First-principles data

According to r2SCAN on r2SCAN+rVV10 geometries, reacted H2S (split into SH (on Hf) and H (on O)) on bare, unpassivated (-111) surface of the monoclinic polymorph of HfO2 (coverage 0.76 per nm²) (remark: other products may be lower) has an adsorbate-induced vacuum level shift relative to the adsorbate-free surface of 0.00 eV.

At the r2SCAN on r2SCAN+rVV10 geometries level, the adsorbed product of the step O-SiH(NMe2)2* + H → O-SiH(NMe2)* + HNMe2 (earlier: SiH(NMe2)3 binds at O-H and loses NMe2 as HNMe2) on α-cristobalite SiO2(101) surface with 4.9 single silanol groups per nm² (coverage 0.61 per nm²) (remark: the product may have lower forms) shows an adsorbate-induced vacuum level shift relative to the adsorbate-free surface of -0.58 eV.

At the r2SCAN on r2SCAN+rVV10 geometries level, intact adsorbed acetic acid on clean (0001) face of Al2O3 in the alpha phase (coverage 0.73 per nm²) (remark: at best metastable, as a reacted form is lower) shows an adsorbate-induced vacuum level shift relative to the adsorbate-free surface of -0.75 eV.

At the r2SCAN on r2SCAN+rVV10 geometries level, reacted AlMe3 (split into C2H6AlCl (with Cl from the slab, with no bond to the surface) and CH3 (on Si)) on chlorine-passivated Si(100)-2×1 surface with a single Cl on every dimer atom (coverage 0.85 per nm²) (remark: other products may be lower) shows an adsorbate-induced vacuum level shift relative to the adsorbate-free surface of -0.14 eV.